Simulation summary

Cu and In on each other's sites in Cu6InO8 (Fm-3m) (charge: 0) was studied in DFT-r2SCAN, where its energy required to interchange two atoms on nearby lattice sites equals 2.92 eV.
Within DFT-r2SCAN, a (001)-oriented BaAuSn3 surface (I4mm) (a half-occupied layer of Ba termination above Sn) is found to have a WF of 2.77 eV.